## FeB-type TiSi in Pnma
DFT (PBE) results
density of states within about 0.4 eV of the Fermi energy: 0.401 states/eV per atom

## ordered Ta0.5Nb0.5Ge2 in F222
r2SCAN meta-GGA results
formation energy: -0.22 eV/atom